Simulation summary

In<sub>2</sub>SrP<sub>2</sub> (R-3m)
functional: r2SCAN+rVV10
m<sub>h</sub> (∥ ab): 0.62 m₀
hole effective mass along c: 0.078 m₀